Simulation summary

Fe₂CoNi intermetallic in Pmmm, +1% biaxial strain in the (100) plane; MACE-MPA-0 (machine-learned potential); energy relative to the unstrained cell: 1.888 meV/atom; mean in-plane stress, positive in tension: 2.628 GPa
HfZrGe2O8 in P2, +1% biaxial strain in the (100) plane; DFT-r2SCAN; energy relative to the unstrained cell: 1.541 meV/atom; mean in-plane stress, positive in tension: 2.227 GPa
MgCd₂ZnO₄ (magnesium cadmium zinc oxide) in Cm, -1.5% uniaxial strain along [100]; MACE-MPA-0 (machine-learned potential); energy relative to the unstrained cell: 0.835 meV/atom; uniaxial stress, positive in tension: -1.215 GPa
Ni₃Cu₅ intermetallic in P2/m, +1.5% biaxial strain in the (010) plane; DFT-PBE; energy relative to the unstrained cell: 3.950 meV/atom; mean in-plane stress, positive in tension: 3.890 GPa
high quartz (SiO₂), +1.5% biaxial strain in the (0001) plane, other dimensions held; DFT-PBEsol; energy relative to the unstrained cell: 5.275 meV/atom; mean in-plane stress, positive in tension: 4.109 GPa
GaAlAsSb in R3m, -3% biaxial strain in the (0001) plane; PBE+D3(BJ) (remark: doubtful: it includes the strain energy of another functional's geometry); energy relative to the unstrained cell: 28.38 meV/atom
W3MoS8 in Pmm2, -2.4% biaxial strain in the (010) plane; DFT (LDA); energy relative to the unstrained cell: 19.91 meV/atom; mean in-plane stress, positive in tension: -8.210 GPa
Mo₂Pt₄NiSi₅ (molybdenum platinum nickel silicide) in Pm, +2% uniaxial strain along [001], other dimensions held; PET-OMat-S (machine-learned potential); energy relative to the unstrained cell: 5.050 meV/atom; uniaxial stress, positive in tension: 5.206 GPa
SnSiO4 in Cmmm, -3% biaxial strain in the (001) plane, other dimensions held; DFT-r2SCAN; energy relative to the unstrained cell: 34.89 meV/atom; mean in-plane stress, positive in tension: -20.48 GPa
Sr₃Ti₂SnO₉ (strontium titanium tin oxide) in P4/mmm, -2.4% uniaxial strain along [001], other dimensions held; DFT-PBEsol; energy relative to the unstrained cell: 8.494 meV/atom; uniaxial stress, positive in tension: -9.135 GPa
ZnCr₂O₄ (zinc chromium oxide) in Fd3̄m, -1.2% biaxial strain in the (001) plane; rigid-ion Morse (force field) (remark: not the ground state); energy relative to the unstrained cell: 2.406 meV/atom; mean in-plane stress, positive in tension: -3.119 GPa
Bi₃SbTe₆, 2D slab, +2.4% uniaxial strain along a shortest lattice vector; DFT-PBE; energy relative to the unstrained cell: 2.853 meV/atom; uniaxial stress, positive in tension: 1.173 N/m